DFT results

- a-InGaZnO4 obtained at a quenching rate of 270 K ps⁻¹, Zn atom (neighbours O at 1.93, 1.94, 2.03 and 2.19 Å; nearest metal Ga at 2.87 Å; 2.46 Å from the defect) at an O vacancy (charge +1; the missing O was bonded to 1 In and 3 Zn; nearest metals In at 1.8 Å, Zn at 2.2 Å, Zn at 2.4 Å, Zn at 2.5 Å and Ga at 3.5 Å): r2SCAN meta-GGA (remark: a learned potential made the glass; it may ionize in a larger cell; this form is never the stable one in HSE06) s-projected atomic spin population (PAW sphere) 0.005 electrons, on-site p spin magnetisation within the PAW radius 0.006 electrons, d-orbital spin population in the atom's PAW sphere 0.010 electrons